| Formula | Symmetry | System | Functional | Energy per unit area to cleave the crystal [meV/Å^2] | Half the trace of the surface stress tensor (tensile positive) [N/m] |
|---|---|---|---|---|---|
| monoclinic CuCrP₂S₆ | P2₁/c | (001)-oriented surface, top layer 6 S, then Cu | r²SCAN+rVV10 | 19.7 | 0.1 |